AuCu3-type ThSn3
functional: r2SCAN, Reuss's bound at 300 K
r2SCAN-calculated K_Reuss at room temperature: 69.2 GPa

orthorhombic calcium silver arsenide CaAgAs in Pnma
functional: r2SCAN, Reuss's bound at 300 K
r2SCAN-calculated K_Reuss at room temperature: 61.2 GPa

cubic ytterbium telluride YbTe in Fm-3m
functional: r2SCAN+rVV10, Reuss's bound at 300 K
r2SCAN-calculated K_Reuss at room temperature: 43.4 GPa
measured: bulk modulus = 46 GPa

TcSb in P63/mmc
functional: r2SCAN, Reuss's bound at 300 K
r2SCAN-calculated K_Reuss at room temperature: 150 GPa

tetragonal praseodymium nickel germanide PrNi2Ge2 in I4/mmm
functional: r2SCAN, Reuss's bound at 300 K
r2SCAN-calculated K_Reuss at room temperature: 112 GPa

rhombohedral tin phosphide SnP3 in R-3m
functional: r2SCAN, Reuss's bound at 300 K
r2SCAN-calculated K_Reuss at room temperature: 41.4 GPa

cubic yttrium gold antimonide Y3Au3Sb4 in I-43d
functional: r2SCAN, Reuss's bound at 300 K
r2SCAN-calculated K_Reuss at room temperature: 82 GPa

tetragonal intermetallic HgTl3Bi in I4mm
functional: r2SCAN+rVV10, Reuss's bound at 300 K
r2SCAN-calculated K_Reuss at room temperature: 31 GPa

hexagonal molybdenum phosphide Mo2P3 in P-6m2
functional: r2SCAN, Reuss's bound at 300 K
r2SCAN-calculated K_Reuss at room temperature: 167.2 GPa

tetragonal magnesium ruthenium antimonide MgRuSb in P4/nmm
functional: r2SCAN, Reuss's bound at 300 K
r2SCAN-calculated K_Reuss at room temperature: 92.2 GPa

LaNi2P2 in I4/mmm
functional: r2SCAN, Reuss's bound at 300 K
r2SCAN-calculated K_Reuss at room temperature: 102.3 GPa

β-Eu2SiO4
functional: r2SCAN, Reuss's bound at 300 K
r2SCAN-calculated K_Reuss at room temperature: 90.9 GPa